First-principles data

| compound | case | method | remark | result |
|---|---|---|---|---|
| uncoated GaN(10-10) substrate | ordered monolayer of the phosphonic acid C7H9O3P (R-PO(OH)2 → RPO3H* + H*, R = benzyl, H* on a surface anion), 3.04 molecules/nm², 1 per cell | optB88-vdW on rev-vdW-DF2 geometries | not checked against measurements; protons moved, so the layer isn't quite the equation's product | ΔE_rxn per molecule (vs uncoated surface + gas, negative if favourable) -5.86 eV |
| bare Rh(111) substrate | ordered monolayer of the alcohol C4H10O (R-OH → RO* + ½ H2, R = butyl), 4.6 molecules/nm², 2 per cell | BEEF-vdW on rev-vdW-DF2 geometries | not checked against measurements | ΔE_rxn per molecule (vs uncoated surface + gas, negative if favourable) -0.18 eV; φ (uncoated substrate) 5.36 eV |
| bare wurtzite ZnO(10-10) | ordered monolayer of the thiol C12H10S (R-SH → RS* + H*, R = biphenyl-4-yl, H* on a surface anion), 3.98 molecules/nm², 2 per cell | rev-vdW-DF2 | not checked against measurements | ΔE_rxn per molecule (vs uncoated surface + gas, negative if favourable) -2.53 eV; area-normalized reaction energy with respect to the uncoated substrate and the vapor (negative values favorable) -10.1 eV/nm² |
| 4H-SiC(0001), with one OH on each top Si atom | ordered monolayer of the aminosilane C15H36N2Si (O-H* + R-SiMe2(NMe2) → O-SiMe2R* + HNMe2, R = 11-aminoundecyl), 2.04 molecules per nm², 1 per cell | rev-vdW-DF2 | not checked against measurements; on the hexagonally stacked one of this polytype's two terraces | ΔE_rxn per molecule (vs uncoated surface + gas, negative if favourable) -1.14 eV; area-normalized reaction energy with respect to the uncoated substrate and the vapor (negative values favorable) -2.3 eV/nm² |
| bare Nb(110) substrate | ordered monolayer of the phosphonic acid C18H39O3P (R-PO(OH)2 → RPO3H* + ½ H2, R = octadecyl), 5.21 molecules/nm², 2 per cell | r2SCAN+rVV10 on rev-vdW-DF2 geometries | not checked against measurements | ΔE_rxn per molecule (vs uncoated surface + gas, negative if favourable) -4.75 eV; φ (uncoated substrate) 4.68 eV |
| bare Ir(111) substrate | ordered monolayer of the thiol C6H6S (R-SH → RS* + ½ H2, R = phenyl), 3.93 molecules/nm², 2 per cell | BEEF-vdW on rev-vdW-DF2 geometries | not checked against measurements; a thicker slab probably binds a little more strongly | ΔE_rxn per molecule (vs uncoated surface + gas, negative if favourable) -1.40 eV |
| bare Al(111) | ordered monolayer of the alcohol C8H18O (R-OH → RO* + ½ H2, R = octyl), 3.63 molecules per nm², 1 per cell | optB88-vdW on rev-vdW-DF2 geometries | not checked against measurements; a thicker slab binds a little more weakly | ΔE_rxn per molecule (vs uncoated surface + gas, negative if favourable) -2.09 eV |
| H-terminated Si(111) (one H per surface Si atom) | ordered monolayer of the alkene C13H27N (Si-H* + R-CH=CH2 → Si-CH2CH2R*, R = 11-aminoundecyl), 3.13 molecules/nm², 2 per cell | BEEF-vdW on rev-vdW-DF2 geometries | not checked against measurements | ΔE_rxn per molecule (vs uncoated surface + gas, negative if favourable) -1.87 eV |